| compound | space group | functional | result |
|---|---|---|---|
| SnNbP₃O₁₂ | No. 161 | r²SCAN | average electron effective mass 2.90 m_0 |
| AuGd | No. 63 | r²SCAN | CIELAB lightness L* 80; CIELAB red-green coordinate a* 0.00; color parameter b* 7; CIE 1976 a,b chroma 7 |